DFT results

Compound & System & Method & Si-P distance at the transition state (a bond that the reaction forms) [Å] & H-In distance at the transition state (a bond that the reaction forms) [Å] & Si-H distance at the transition state (a bond that the reaction breaks) [Å] & Lower bound on the transition state's imaginary frequency [cm-1] \\
\hline
adsorbate-free InP(111)A in its (2×2) phase & reaction SiH4(g) → SiH3* + H* (dissociative adsorption; SiH3 goes to the P atom and H to the In atom) at two bonded surface atoms (bare In and bare P), cell cross-section 1.80 nm² parallel to the surface & r2SCAN+rVV10 & 2.56 & 1.97 & 1.68 & 286 \\